Simulation summary

We ran r²SCAN on SrEu2As2O8 (R-3m) and found that its ΔE_f is -2.5 eV per atom.
We ran r²SCAN+U on U3F12·H2O (Cm) and found that its ΔE_f is -3.5 eV per atom.
We ran r²SCAN on Cu2Pt5Ge (Pbam) and found that its ΔE_f is -0.3 eV per atom.
When Al8Rh2Mn (Immm) is calculated with r²SCAN, the ΔE_f is -0.6 eV per atom.
We ran r²SCAN on ScZrPTe (R3m) and found that its ΔE_f is -1.4 eV per atom.
We ran r²SCAN on Ag2La2As3 (C2/m) and found that its ΔE_f is -1.0 eV per atom.
When CoZnIn (Pmmm) is calculated with r²SCAN, the ΔE_f is 0.0 eV per atom.
When Sc4ZrPt5 (P4/mmm) is calculated with r²SCAN, the ΔE_f is -1.2 eV per atom.
We ran r²SCAN on ScZrNi2Sn2 (R3m) and found that its ΔE_f is -0.7 eV per atom.
We ran r²SCAN on ReK2O4 (C2/m) and found that its ΔE_f is -1.9 eV per atom.
When VCo2Ga3 (P4/mmm) is calculated with r²SCAN, the ΔE_f is -0.2 eV per atom.
When Ir2NiMn (P4/mmm) is calculated with r²SCAN, the ΔE_f is -0.2 eV per atom.
We ran r²SCAN+rVV10 on MgTl2NaBr5 (Cmc21) and found that its ΔE_f is -1.3 eV per atom.
We ran r²SCAN on Rh3Pt3Zn2 (Pmmm) and found that its ΔE_f is -0.3 eV per atom.
We ran r²SCAN on AlZn2Pt4Y (R-3m) and found that its ΔE_f is -0.9 eV per atom.
We ran r²SCAN on Ba3AuIn2 (C2/c) and found that its ΔE_f is -0.6 eV per atom.
When ZnAu2CeGe (I4mm) is calculated with r²SCAN, the ΔE_f is -0.6 eV per atom.
We ran r²SCAN+U on MgVO2 (R-3m) and found that its ΔE_f is -2.6 eV per atom.
When AcAg2KI6 (R-3) is calculated with r²SCAN+rVV10, the ΔE_f is -1.1 eV per atom.
We ran r²SCAN+rVV10 on KFrH2 (R-3m) and found that its ΔE_f is -0.2 eV per atom.
We ran r²SCAN on SnZrNa2S4 (P2/m) and found that its ΔE_f is -1.4 eV per atom.
When PuCrTlO6 (P-31c) is calculated with r²SCAN, the ΔE_f is -2.0 eV per atom.
We ran r²SCAN on CuPt3Ba2Si4 (P-4m2) and found that its ΔE_f is -0.7 eV per atom.
When ordered Ba0.5Ca0.5Te (I41/amd) is calculated with r²SCAN+rVV10, the ΔE_f is -2.0 eV per atom.